Simulation summary

Compound; System; Theory; Remark; Result
Ga dangling bond (backed by two As and one O) with added O near the interface of Al2O3 on cation-terminated In0.5Ga0.5As(001); In0.5Ga0.5As side, 0.4 Å from interface 1, i.e. the upper (001) face of In0.5Ga0.5As with cation termination meeting Al2O3; HSE06; "one site in one model; the passivant also bonds to other atoms"; "spin-only total magnetic moment of the supercell, charge state -1 0.00 Bohr magnetons; d_min of the O atom (bond to Al, q = -1) 1.746 Å; Q(O) from IAO analysis, charge state -1 -0.88 e"
near-interface Ga dangling bond (N3 backbonds) + NH2, Si3N4 on polar Al0.25Ga0.75N; site in Al0.25Ga0.75N, distance to interface 1 = 0.6 Å, Al0.25Ga0.75N(0001) metal face next to Si3N4; HSE06; "one site in one model; the passivant also bonds to other atoms; its depth differs with its charge"; spin-only total magnetic moment of the supercell, charge state +2 0.00 Bohr magnetons
C on Si's site near the interface of pseudomorphic Si0.75Ge0.25 on Si(001); 2.1 Å into the Si0.75Ge0.25 from interface 1, at a site bonded to 4 Si; HSE06; one site in one model; "spin-only total magnetic moment of the supercell, charge state 0 0.00 Bohr magnetons; d_min of the C atom (bond to Si, q = 0) 2.002 Å; Q(C) from IAO analysis, charge state 0 -0.81 e"
a Si dangling bond (backed by two C and one O) near the interface of SiO2 on 3C-SiC(001); 0.8 Å into the 3C-SiC from interface 1; HSE06; one site in one model; "spin-only total magnetic moment of the supercell, charge state 0 1 Bohr magnetons; d_min of the Si atom (bond to O, q = 0) 1.621 Å; Q(Si) from IAO analysis, charge state 0 1.02 e; max. Hirshfeld spin per atom (Si, q = 0) 0.51 Bohr magnetons"
a regular Si-Si bond with added H and NH2 near the interface of nitrided SiO2 on Si(001); 1.2 Å into the Si from interface 1; HSE06; one site in one model; spin-only total magnetic moment of the supercell, charge state 0 0.00 Bohr magnetons
a Si vacancy with added 3 H near the interface of Si4O5N2 on Si(001); 3.4 Å into the Si from interface 1; HSE06; one site in one model; spin-only total magnetic moment of the supercell, charge state +1 0.00 Bohr magnetons
N on O's site near the interface of Al2O3 on GaN(0001); 0.8 Å into the amorphous Al2O3 from interface 1, the Ga face, (0001), of GaN against Al2O3, at a site bonded to 2 Al + 1 Ga; HSE06; one site in one model; "spin-only total magnetic moment of the supercell, charge state 0 1 Bohr magnetons; d_min of the N atom (bond to Ga, q = 0) 1.869 Å; Q(N) from IAO analysis, charge state 0 -0.69 e; max. Hirshfeld spin per atom (N, q = 0) 0.77 Bohr magnetons"
C on Ga's site with added H near the interface of Si3N4 on the polar faces of GaN; at a depth of 3.7 Å in GaN, measured from interface 1 between its Ga face (0001) and Si3N4; HSE06; "one site in one model; the passivant doesn't stay bonded at the defect"; spin-only total magnetic moment of the supercell, charge state +2 0.00 Bohr magnetons
V_O+NH near the interface of amorphous HfO2 on amorphous SiO2; d_int = 1.2 Å (in a-HfO2, from interface #1); HSE06; "one site in one model; the passivant doesn't stay bonded at the defect; its depth differs with its charge"; "spin-only total magnetic moment of the supercell, charge state +5 1 Bohr magnetons; max. Hirshfeld spin per atom (N, q = +5) 0.51 Bohr magnetons"
C_O-H complex near the a-SiO2/a-InGaZnO4 interface; d_int = 2.5 Å (in a-InGaZnO4, from interface #2); HSE06; "one site in one model; the passivant doesn't stay bonded at the defect; its depth differs with its charge"; spin-only total magnetic moment of the supercell, charge state +5 0.00 Bohr magnetons
one N atom on free-standing graphene with a trivacancy; where it lands; rev-vdW-DF2 on r2SCAN+rVV10 geometries; bonds of the sheet break open; total spin magnetic moment 1 Bohr magnetons
an N dangling bond (backed by three Ga) with added F near the interface of Al2SiO5 on GaN(0001); 1.2 Å into the GaN from interface 2, the N face, (000-1), of GaN against Al2SiO5; HSE06; "one site in one model; the passivant doesn't stay bonded at the defect; the defect moves or rebonds away from this site; its depth differs with its charge"; "spin-only total magnetic moment of the supercell, charge state -2 0.00 Bohr magnetons; d_min of the F atom (bond to Al, q = -2) 1.726 Å; Q(F) from IAO analysis, charge state -2 -0.58 e"
Ga on As's site near the interface of pseudomorphic In0.5Ga0.5As on InP(001); 1.0 Å into the In0.5Ga0.5As from interface 1, at a site bonded to 1 Ga + 3 In; HSE06; one site in one model; "spin-only total magnetic moment of the supercell, charge state +2 0.00 Bohr magnetons; d_min of the Ga atom (bond to Ga, q = +2) 2.418 Å; Q(Ga) from IAO analysis, charge state +2 -0.01 e"
an O vacancy with added F near the interface of Al2O3 on Ge(001); 0.4 Å into the amorphous Al2O3 from interface 1, the upper (001) face of Ge against Al2O3; HSE06; one site in one model; "spin-only total magnetic moment of the supercell, charge state 0 1 Bohr magnetons; d_min of the F atom (bond to Al, q = 0) 1.728 Å; Q(F) from IAO analysis, charge state 0 -0.56 e; max. Hirshfeld spin per atom (Ge, q = 0) 0.34 Bohr magnetons"
Se_N at an interfacial N dangling bond with Al2Ga back-bonds in SiO2 on the polar faces of Al0.25Ga0.75N; at a depth of 1.0 Å in Al0.25Ga0.75N, measured from interface 2 between its N face (000-1) and SiO2; HSE06; one site in one model; "spin-only total magnetic moment of the supercell, charge state +1 1 Bohr magnetons; d_min of the Se atom (bond to Al, q = +1) 2.368 Å; Q(Se) from IAO analysis, charge state +1 0.11 e; max. Hirshfeld spin per atom (Se, q = +1) 0.41 Bohr magnetons"
oxygen vacancy with incorporated sulfur near the interface between amorphous HfO2 and the amorphous Al2O3 beneath it; d_int = 0.1 Å (in a-Al2O3, from interface #1); HSE06; "one site in one model; its depth differs with its charge"; "spin-only total magnetic moment of the supercell, charge state +3 1 Bohr magnetons; d_min of the S atom (bond to O, q = +3) 1.595 Å; Q(S) from IAO analysis, charge state +3 0.51 e; max. Hirshfeld spin per atom (S, q = +3) 0.64 Bohr magnetons"
V_As near the interface of coherently strained Al0.25Ga0.75As on GaAs(001); distance into Al0.25Ga0.75As from interface 1: 2.1 Å, first coordination shell of 1 Al and 3 Ga; HSE06; one site in one model; "spin-only total magnetic moment of the supercell, charge state 0 1 Bohr magnetons; minimum Al-Ga distance across the vacancy (q = 0) 3.02 Å; max. Hirshfeld spin per atom (Ga, q = 0) 0.23 Bohr magnetons"
single Si vacancy in the near-interface region of Si3N4 on (111)-oriented Si; 1.7 Å from interface 1 into the Si, bonded to 4 Si atoms; HSE06; "one site in one model; the defect moves or rebonds away from this site"; "spin-only total magnetic moment of the supercell, charge state +1 1 Bohr magnetons; closest Si–Si distance across the vacancy at charge +1 3.08 Å; max. Hirshfeld spin per atom (Si, q = +1) 0.50 Bohr magnetons"
extra Ga atom at an interstitial site near the amorphous Al2O3/amorphous InGaZn4O7 interface; 4.7 Å into the amorphous Al2O3 from interface 1, bonded to 5 O at charge +3, bonded to 1 Al + 2 O at charge +1; HSE06; one site in one model; "spin-only total magnetic moment of the supercell, charge state +1 0.00 Bohr magnetons; d_min of the Ga atom (bond to O, q = +1) 1.957 Å; Q(Ga) from IAO analysis, charge state +1 0.56 e"
oxygen vacancy with incorporated nitrogen near the interface between amorphous HfO2 and the amorphous In2O3 beneath it; d_int = 2.0 Å (in a-HfO2, from interface #1); HSE06; one site in one model; "spin-only total magnetic moment of the supercell, charge state 0 1 Bohr magnetons; d_min of the N atom (bond to Hf, q = 0) 2.158 Å; Q(N) from IAO analysis, charge state 0 -0.70 e; max. Hirshfeld spin per atom (N, q = 0) 0.73 Bohr magnetons"
one HCl molecule on free-standing monolayer 1H-MoS2 with a hole of one ring (three Mo and three S columns); dissociated and chemisorbed; rev-vdW-DF2 on r2SCAN+rVV10 geometries; one such state, which may not be the lowest; total spin magnetic moment 0.00 Bohr magnetons
a regular O atom (as a self-trapping site) near the interface of amorphous HfO2 on amorphous InGaZn4O7; 2.3 Å into the amorphous InGaZn4O7 from interface 1, at a site bonded to 1 Ga + 1 In + 1 Zn; HSE06; one site in one model; spin-only total magnetic moment of the supercell, charge state 0 0.00 Bohr magnetons
Ge_db + H (site back-bonded to three Ge) near the interface of a GeO2 film on a Ge(001) substrate; Ge side of interface 1, d = 0.8 Å; HSE06; one site in one model; spin-only total magnetic moment of the supercell, charge state 0 0.00 Bohr magnetons
N vacancy near the interface of SiO2 on Si3N4 (model 2); d = 6.3 Å from interface 2 into a-Si3N4, local coordination 3 × Si; HSE06; "one site in one model; its rebonding leaves an atom further out short of a bond"; "spin-only total magnetic moment of the supercell, charge state +3 0.00 Bohr magnetons; closest Si–Si distance across the vacancy at charge +3 2.98 Å"